DFT results

Compound & Case & Functional & Remark & Ti 2p3/2 core ionization energy (relative to the vacuum level of the surface with no adsorbate, calibrated using one experimental peak) [eV] \\
\hline
hydroxylated anatase TiO2(001) at a terminal OH coverage of 4.7 nm⁻² & surface Ti atom (bonded to 5 O, and to O of the adsorbate; 1.5 Å below the adsorbate-free surface's top heavy atom) beside intact adsorbed EtCOOH, coverage = 0.78/nm2 & r2SCAN ΔSCF on r2SCAN+rVV10 geometries & the real surface's full reconstruction is left out; its calibration, in a metal, may not carry over; less sure for a transition metal in a compound & 463.69 \\